Computed values

r²SCAN+U and HSE06 gives ZnCoTeO6 in No. 163 an electronic permittivity of 5.36, an ionic permittivity of 8.55, a refractive index of 2.32, a birefringence of 0.444, a reflectance below the gap of 0.157 and an electronic polarisability of 13.4 Å³ per formula unit.
r²SCAN+U gives the zinc tungsten oxide Zn2WO4 in No. 15 an electronic permittivity of 6.33, an ionic permittivity of 13.3, a refractive index of 2.52, a birefringence of 0.266, a reflectance below the gap of 0.186 and an electronic polarisability of 14.3 Å³ per formula unit.
HSE gives the cobalt iron sulfide Co5FeS8 in No. 216 an electronic permittivity of 11.9, a refractive index of 3.45, a birefringence of 0.000, a reflectance below the gap of 0.303 and an electronic polarisability of 39.9 Å³ per formula unit.
HSE gives the calcium copper rhodium oxide Ca3CuRhO6 in No. 15 an electronic permittivity of 4.77, a refractive index of 2.18, a birefringence of 0.280, a reflectance below the gap of 0.138 and an electronic polarisability of 17.7 Å³ per formula unit.
r²SCAN and HSE06 predicts that Ag2P2O7 in No. 12 has an electronic permittivity of 4.56, an ionic permittivity of 5.32, a refractive index of 2.14, a birefringence of 0.800, a reflectance below the gap of 0.131 and an electronic polarisability of 18.0 Å³ per formula unit.
r²SCAN gives Ag2SnSiS4 in No. 31 an electronic permittivity of 7.19, an ionic permittivity of 9.01, a refractive index of 2.68, a birefringence of 0.436, a reflectance below the gap of 0.209 and an electronic polarisability of 29.3 Å³ per formula unit.
r²SCAN predicts that monoclinic Li2TiO3 has an electronic permittivity of 4.38, an ionic permittivity of 26.1, a refractive index of 2.09, a birefringence of 0.326, a reflectance below the gap of 0.125 and an electronic polarisability of 6.67 Å³ per formula unit.
HSE gives the copper tantalum vanadium sulfide Cu6TaVS8 in No. 115 an electronic permittivity of 5.58, a refractive index of 2.36, a birefringence of 0.003, a reflectance below the gap of 0.164 and an electronic polarisability of 46.3 Å³ per formula unit.